DFT results

YIrO3 (Pnma, No. 62) | HSE06 | formation energy: -2.2 eV/atom
higher manganese silicide Mn4Si7 | HSE06 | formation energy: 0.1 eV/atom; vs measured: formation enthalpy = -308.5 kJ/mol, or -0.2907 eV/atom (298 K)